Computed values

According to B2GP-PLYP-D3(BJ)//ωB97X-D3(BJ), F atom elimination from C4F10 upon gas-phase electron capture to leave the CF3CFCF2CF3⁻ anion (parent molecule: decafluorobutane) (remark: not checked against measurements) has a 0 K thermochemical threshold energy of 2.20 eV. According to ωB97X-D3(BJ), gaseous W(OMe)4⁺ (doublet, cation of: tetramethoxotungsten) has a q_Hirshfeld(W) of 0.92 e, a Hirshfeld q(OMe) per ligand of 0.02 e, a Hirshfeld spin population ρ_spin(W) of 0.77 and a spin population on each methoxido ligand from Hirshfeld analysis of 0.06. At the transition-state theory on r2SCAN-D4//PBE0-D3(BJ) level, the gas-phase reaction TiBr4 + SiH4 → TiHBr3 + SiH3Br (remark: not checked against measurements) shows a lg(k′/s⁻¹) at 200 °C and 100 Pa coreactant partial pressure, pseudo-first-order of -9.8, a lg(k′/s⁻¹) at 300 °C and 100 Pa coreactant partial pressure, pseudo-first-order of -7.5 and a lg(k′/s⁻¹) at 400 °C and 100 Pa coreactant partial pressure, pseudo-first-order of -5.8. According to optB86b-vdW on r2SCAN geometries, vacancy-assisted tungsten migration in Ta2N (P-31m) (substitutional on the Ta site, paired with V_Ta) (remark: not checked against measurements) has a vacancy–solute binding energy, positive for attraction of 0.21 eV.